{"formula": "cubic nickel orthotitanate(100)", "sg": "Fd3̄m", "xc": "DFT (r2SCAN)", "E_vac − E_VBM [eV]": 6.55}
{"formula": "orthorhombic TaWB₂(111)", "sg": "Amm2", "xc": "the study of adsorption in HSE06+D4 (starting from r2SCAN's structures)", "adsorption energy ΔE_O calculated with HSE06+D4 [eV]": -1.10}
{"formula": "orthorhombic Cu₂SiTeSe₂", "sg": "Imm2", "xc": "DFT (r2SCAN)", "net spin moment [Bohr magnetons per atom]": 0.00}
{"formula": "CuAu-I-type platinum manganese(101)", "xc": "RPA, on RPBE's structures", "ΔE_H* (RPA) [eV]": -0.42}
{"formula": "orthorhombic Zn₂GaO₂N", "sg": "Cmc2₁", "xc": "r2SCAN+rVV10", "mean atomic volume [Å³ per atom]": 11.6}
{"formula": "Y3Pd2", "sg": "R-3", "case": "(10-11) surface", "xc": "DFT (r2SCAN)", "r2SCAN energy change on adsorption of CH₄ without dissociation [eV]": -0.20}
{"formula": "monoclinic Er₂Te₄O₁₁", "sg": "C2/c", "xc": "DFT (r2SCAN)", "formation energy from the elements [eV per atom]": -2.02}
{"formula": "monoclinic Y₂RhGa", "sg": "P2₁/m", "xc": "DFT (r2SCAN)", "G-modulus [GPa]": 16, "elastic modulus (E) [GPa]": 46}
{"formula": "tetragonal Cu₂MgSiTe₄", "sg": "I4̄2m", "xc": "r2SCAN+rVV10", "m*e along the lightest axis [m_e]": 0.34, "heaviest principal electron mass [m_e]": 0.57, "energy separation to the next conduction band at the CBM [eV]": 1.29, "smallest splitting between the lowest and next conduction bands near the conduction band minimum [eV]": 0.41, "splitting between the spin-up and spin-down conduction band minima [eV]": 0.00, "mh* along the lightest direction [m_e]": 0.49}
{"formula": "triclinic InMo₆Se₄S₄", "sg": "P1", "xc": "DFT (r2SCAN)", "bulk elastic modulus [GPa]": 63}
{"formula": "orthorhombic Nb₅Pd₂", "sg": "Fmmm", "xc": "r2SCAN+rVV10", "bulk elastic modulus [GPa]": 195}
{"formula": "cubic TmRh₃B", "sg": "Pm3̄m", "xc": "DFT (r2SCAN)", "mass density [g/cm³]": 11.39, "energy above the convex hull of competing phases [meV atom⁻¹]": -52, "total DOS at the Fermi energy [per eV per atom]": 0.62}